formula, system, theory, remark, enthalpy at 298 K relative to the separated reactants [kJ/mol]
IrCl(CO)3···NH3 precursor complex on the gas-phase oxidative-addition pathway to IrH(NH2)Cl(CO)3, singlet spin state, r2SCAN-D4//ωB97X-D3(BJ), not checked against measurements, -31.2
the reactant complex of the gas-phase abstraction PtCl2(CO)2 + SiCl3 → PtCl(CO)2 + SiCl4, doublet, ωB97M-V//ωB97X-D3(BJ), not checked against measurements; strong spin-orbit coupling is left out, -81.6
reactant complex of the gas-phase silylation Cu(Me-amd) + Si2H6 → Cu(SiH3) + SiH3N(C(CH3)(NCH3))(CH3), "singlet; Me-amd: N,N'-dimethylacetamidinate", PW6B95-D3(BJ)//ωB97X-D3(BJ), not checked against measurements, -101.1
association complex formed by RhCl3 and Al(C2H5)3 in the gas phase before they exchange ligands to yield Rh(C2H5)Cl2 and Al(C2H5)2Cl, singlet spin state, ωB97M-V//ωB97X-D3(BJ), not checked against measurements; a ground state's spin is unsure, -124.2
product complex of the gas-phase protolysis RhCp(CO)2 + HCl → RhCl(CO)2 + CpH, singlet spin state, r2SCAN-D4//ωB97X-D3(BJ), not checked against measurements, -21.3
product complex of the gas-phase protolysis Ru(C2H5)Cp(CO)2 + HI → Ru(C2H5)I(CO)2 + CpH, singlet spin state, PW6B95-D3(BJ)//ωB97X-D3(BJ), not checked against measurements, 8.7
pre-reaction complex for the gas-phase abstraction reaction Ga(C2H5)3 + H → Ga(CH3CH)(C2H5)2 + H2, total electron spin 1/2, ωB97M-V//ωB97X-D3(BJ), not checked against measurements, -74.0
product complex of the gas-phase ligand exchange Pt(CH3)3Cp + AlH3 → PtH(CH3)3 + AlH2Cp, singlet spin state, PW6B95-D3(BJ)//ωB97X-D3(BJ), not checked against measurements, -135.9
"gas-phase ligand-exchange intermediate (reactants Nb(CH3O)5 + SiH2Cl2, products Nb(CH3O)4Cl + SiH2ClOCH3)", "spin multiplicity 1, containing both the breaking and the forming bonds", r2SCAN-D4//ωB97X-D3(BJ), not checked against measurements, -36.5
reactant complex of the gas-phase reaction Hf(CH3O)(MeCp)2(CH3) + SiH3NHSiH3 → Hf(N(SiH3)2)(CH3O)(MeCp)(CH3) + MeCpH, singlet; second reactant: a molecular model of an imide bridge; surface modeled: silicon nitride; MeCpH: 1-methylcyclopentadiene, ωB97M-V//ωB97X-D3(BJ), not checked against measurements, -32.1
the product complex of the gas-phase silylation TaCl5 + Si2Cl6 → Ta(SiCl3)Cl4 + SiCl4, singlet, PBE0-D3(BJ)//ωB97X-D3(BJ), not checked against measurements, 13.3
product complex of the gas-phase protolysis Ni(CH2CHCH2)Cp + HCl → NiCpCl + CH3CHCH2, singlet spin state, PW6B95-D3(BJ)//ωB97X-D3(BJ), not checked against measurements, -93.3
reactant complex of the gas-phase protolysis Ni(tmeda)Cl2 + CH3OH → Ni(tmeda)(CH3O)Cl + HCl, triplet; tmeda: tetramethylethylenediamine, ωB97M-V//ωB97X-D3(BJ), not checked against measurements, -59.3
association complex formed by VCl4 and Al(CH3)3 in the gas phase before they exchange ligands to yield V(CH3)Cl3 and Al(CH3)2Cl, total electron spin 1/2, PW6B95-D3(BJ)//ωB97X-D3(BJ), not checked against measurements, -25.7
product complex for the gas-phase abstraction reaction ReCl5 + H → ReCl4 + HCl, S = 3/2, ωB97M-V//ωB97X-D3(BJ), not checked against measurements; strong spin-orbit coupling is left out, -218.3
reactant complex of the gas-phase abstraction Ir(acac)(cod) + H → Ir(CH3C(O)CHC(CH2)O)(cod) + H2, "doublet; acac: acetylacetonate, cod: 1,5-cyclooctadiene", ωB97M-V//ωB97X-D3(BJ), not checked against measurements, -130.2